compound & space group & case & theory & remark & result \\
\hline
Ti2V2Si3 & C2/m & - & MACE-MPA-0 (machine-learned potential) & - & Debye temperature from elastic constants 526.2 K \\
SrCaGe & P31m & Ba substituting for Sr, 1 in 9 & SevenNet-l3i5 (machine-learned potential) & - & substitution energy 0.09 eV \\
SrRu$_{2}$IrGa$_{4}$ intermetallic & R$\bar{3}$m & Mn$_\text{Ir}$ defect, substituted fraction x = 1/4 & DFT-r2SCAN & - & lattice parameter along the a axis 4.224 Å; unit cell dimension c 27.78 Å; average distance from the impurity site to the 8 nearest atoms 2.640 Å; per-atom volume change ΔV/V$_{0}$ 0.345 % \\
Cs2TeCl4I2 & I4/mmm & (101) surface, 6.3 Å film & optPBE-vdW & doubtful: it includes the strain energy of another functional's geometry & surface energy 0.15 J m-2 \\
BaZnGa intermetallic & P6$_{3}$/mmc & - & DFT-PBEsol & without LO-TO splitting & highest phonon wavenumber at q = 0 (without LO–TO splitting) 184 1/cm \\
V$_{8}$W intermetallic & I4/mmm & - & DFT-r2SCAN & - & volume 13.5 A^3/atom \\
tantalum pentoxide (Ta$_{2}$O$_{5}$) & Pmmn & Y$_\text{Ta}$ defect, doped with 25% yttrium & DFT-r2SCAN & - & lattice parameter along the a axis 3.917 Å; unit-cell parameter b 13.27 Å; unit cell dimension c 3.875 Å; average distance from the impurity site to the 6 nearest atoms 2.221 Å; per-atom volume change ΔV/V$_{0}$ 3.996 % \\
Ta$_{2}$GaC MAX phase & - & Lu$_\text{Ta}$ defect, substituted fraction x = 1/16 & DFT-PBEsol & - & substitution energy -0.07 eV \\
wolframite-type FeMoO4 & P2/c & (001) surface, 4.9 Å film & HISS & doubtful: this k-mesh is coarse for a metal & VBM depth below vacuum 7.56 eV \\
BeAg₂SnSe₄ & I4̄, no. 82 & - & DFT-r2SCAN & - & volume 24.5 A^3/atom \\
Fr5PtPoO2 & P4/mmm & - & OFR2 & doubtful: the average over energy may be far from the value at the Fermi level itself, and can even change the other way & electronic density of states near the Fermi level (within about 0.4 eV) 0.588 states/eV per atom \\
MgTaRuCo & F-43m & Ni substituting for Co, 1 in 8 & PET-OMat-S (machine-learned potential) & - & substitution energy 0.03 eV \\
magnesium tin oxide MgSn$_{2}$O$_{3}$ & Pmmn & free-standing 2D crystal, 2-layer-thick film & rVV10 & - & cleaving energy 0.37 J m-2 \\
barium vanadium fluoride BaV$_{2}$F$_{6}$ & P$\bar{3}$1m & - & DFT-r2SCAN & not the ground state & electron effective mass 0.55 mₑ \\
barium titanium ruthenium oxide Ba$_{2}$TiRuO$_{6}$ & Fm$\bar{3}$m & V$_\text{Ru}$[0] defect, vs. pure elements, 40 atoms/cell & DFT-r2SCAN & - & defect formation enthalpy ΔH$_{f}$ 5.38 eV \\
As1 F6 H2 Li1 O1 & Imma & Mg$_\text{Li}$ defect, substituted fraction x = 1/4 & r²SCAN+rVV10 & - & total spin magnetic moment of the cell 1 μB; maximum site-projected spin moment 0.253 μB \\
beryllium zinc sulfide BeZnS$_{2}$ & - & slab cut parallel to the (11$\bar{2}$0) plane, parent-cubic {110} orientation, thickness of about 7 Å, with replacement of the outermost sulfur by selenium & PBEsol+D3(BJ) & - & E$_{vac}$ − E$_{CBM}$ 3.22 eV \\
Zr7TiCo2Ag6 & I4mm & - & DFT-r2SCAN & doubtful & calculated E$_{g}$ 0.00 eV \\
CaCoGa4 & Pmma & (001) surface, 13.5 Å film & DFT-HSE06 & - & electronic density of states near the Fermi level (within about 0.2 eV) 0.393 states/eV per atom \\
PtNi$_{3}$Al$_{4}$ intermetallic & I4/mmm & Cd$_\text{Al}$ defect, substituted fraction x = 1/16 & DFT-r2SCAN & - & substitution energy 1.71 eV \\
Fe$_{6}$Co$_{3}$Pt$_{2}$Ni intermetallic & P4mm & Ir$_\text{Co}$ defect (14-fold site), doped with 16.7% iridium & DFT-PBEsol & - & lattice parameter along the a axis 2.672 Å; unit cell dimension c 20.10 Å; average distance from the impurity site to the 14 nearest atoms 2.670 Å; per-atom volume change ΔV/V$_{0}$ 1.425 % \\
ordered Na$_{0.5}$Li$_{0.5}$O(11$\bar{2}$0) & P6$_{3}$/mmc & 6.6 Å thick layer & DFT-PBEsol & - & calculated smallest valence-to-conduction band gap at the same k-point 1.833 eV \\
Ruddlesden–Popper Sr3V2O7 & I4/mmm & As substituting for O (site 2 of 3), 1 in 28 & DFT-r2SCAN & doubtful: the cells may be in different spin or electronic states, so their differences needn't come from the stated change & substitution energy 5.63 eV \\
Zr$_{2}$Sn intermetallic & P6$_{3}$/mmc & Mo$_\text{Zr}$ defect (11-fold site), substituted fraction x = 1/24 & DFT-r2SCAN & - & substitution energy 1.89 eV \\
Ge1 Pd1 Ru1 Si1 & Pmn2$_{1}$ & - & DFT-r2SCAN & - & lattice parameter along the a axis 3.165 Å; unit-cell parameter b 5.681 Å; unit cell dimension c 6.503 Å; density 8.753 g cm⁻³; ⟨d$_{NN}$⟩ 2.445 Å; minimum nearest-neighbour distance 2.402 Å \\
MgZn$_{6}$Ga$_{2}$ intermetallic & Immm & - & DFT-r2SCAN & - & lattice parameter along the a axis 3.052 Å; unit-cell parameter b 7.442 Å; unit cell dimension c 12.82 Å \\
SrScSn & P4/nmm & (100) surface, 11.9 Å film & DFT-PBEsol & - & surface energy 0.93 J m-2 \\
cobalt palladium hafnium germanide Co$_{5}$PdHfGe$_{4}$ & Amm2 & - & HISS & - & calculated E$_{g}$ 0.00 eV \\
barium strontium calcium sulfide Ba$_{2}$SrCaS$_{4}$ & Cmmm & - & DFT-r2SCAN & doubtful & hole effective mass m$_{h}$* harmonically averaged over directions 0.580 mₑ \\
Y$_{3}$Sn$_{7}$ intermetallic & Cmmm & (100) slab, 4.4 Å thick layer & DFT-HSE06 & doubtful & work function φ 3.88 eV \\
AuInBi intermetallic & P6$_{3}$mc & (11$\bar{2}$0) slab, 4.5 Å thick layer & rev-vdW-DF2 & - & work function φ 4.27 eV \\
Fr4 Mg2 S1 Se3 & Cm & - & DFT-PBEsol & - & hole effective mass m$_{h}$* harmonically averaged over directions 1.263 mₑ; mixing energy relative to Fr$_{2}$MgS$_{2}$ and Fr$_{2}$MgSe$_{2}$ in the Ibam structure 1.304 meV atom⁻¹ \\